Computed values

Compound; Symmetry; System; Functional; Result
PtSiS; Pca21; temperature: 300; Boltzmann equation in PET-MAD, on a structure that the potential relaxed and DFT didn't; "Tr(κ_L)/3 at 300 K (BTE, ML interatomic potential) 36.25 W/m·K; BTE-calculated κ_latt in the direction of easiest heat flow at 300 K (ML interatomic potential) 41.66 W/m·K; lowest directional lattice thermal conductivity at 300 K from the Boltzmann transport equation with a machine-learning interatomic potential 26.80 W/m·K; κ_L,max/κ_L,min at 300 K (MLIP, BTE) 1.55; isotopically pure mean κ_L at 300 K (MLIP, BTE) 37.43 W/m·K; average phonon linewidth as a percentage of frequency at 300 K from a BTE calculation with a machine learning potential (MLP) 0.26 %"
NaNO; C2/m; -; r²SCAN+rVV10; E_f -0.85 eV per atom
MgGa2N2; R-3m; -; HSE06 hybrid DFT; "computed minimum direct band gap 2.75 eV; mass density 5.48 g/cm³; signed distance to the hull of all other phases (positive above) 7 meV/atom"
NaCu₅V₂S₈; #111; -; r2SCAN meta-GGA; total magnetic moment per atom 0.00 μB/atom
ordered Zr₀.₇₅Ti₀.₂₅O₂; #4; -; r²SCAN+rVV10; bulk elastic modulus 131 GPa
Sr₂CdIrO₆; #14; -; HSE06 hybrid DFT; computed band gap E_g 2.04 eV
CaCo₂SiO₆; #12; -; r²SCAN+rVV10; cell volume per atom 10.7 Å3/atom
MgMnPt2O6; R3; -; r²SCAN+U; bulk elastic modulus 174 GPa
CsKNaAlH₂F₄; #119; -; r²SCAN+rVV10; "rigidity modulus 24 GPa; E 62 GPa"
ordered Sn₀.₅Ge₀.₅Te; #26; -; r²SCAN+rVV10; "mass density 6.13 g/cm³; signed distance to the hull of all other phases (positive above) 44 meV/atom; E_coh per atom 3.27 eV per atom"
LaSbSe; #129; (001) surface; r²SCAN+rVV10; surface energy 0.65 J m⁻²
CrMn5Al2Si10; P2; -; r2SCAN meta-GGA; "maximum on-site magnetic moment 1.63 μB; magnetisation μ_0M 0.00 T; abs((N_↑ − N_↓)/(N_↑ + N_↓)) at E_F 0.00 %"